Computed values

formula, symmetry, case, theory, lowest zone-center optical phonon frequency (negative if imaginary) [cm⁻¹]
HRhS2, Pmn21, -2% biaxial strain in the (010) plane, BEEF-vdW, 84.08
Ba2LuZrO6, C2/m, -, r²SCAN, 31.12
As2MgZn2, P-3m1, -, r²SCAN, 75.03
AsCuIn2Se2, I-4m2, "+3% biaxial strain in the (001) plane, other dimensions held", BEEF-vdW, 43.07